W3MoS8 (tungsten molybdenum sulfide) in No. 44, -3% strain along [100], no Poisson relaxation by optB88-vdW => hole mass (harmonic mean over directions) 0.759 m_e, energy relative to the unstrained cell 13.25 meV/atom, uniaxial stress, positive in tension -8.049 GPa